At the PET-OMAD-S (machine-learned potential) level, TaNb2Mo4 in R3m, no. 160 shows an elastic tensor component C11 of 282.7 GPa, an elastic tensor component C12 of 157.5 GPa, an elastic tensor component C13 of 159.8 GPa, an elastic tensor component C33 of 319.3 GPa and an elastic tensor component C44 of 7.71 GPa. At the PBEsol level, ordered Ta0.3Nb0.7 in C2/m, no. 12 shows a θ_D from elastic constants of 259.5 K. As measured, Ta0.3Nb0.7 (alloy, Im-3m) has a Debye temperature of 259 K.